Computed values

With PET-OMAD-S (machine-learned potential), we obtain for Ba3La intermetallic in No. 25 an E_f of 0.2 eV atom⁻¹.

Calculations on ordered Hf0.5Zr0.5Si2C3 in No. 8 with LAK (remark: doubtful: it includes the strain energy of another functional's geometry) yield an E_f of -0.1 eV atom⁻¹.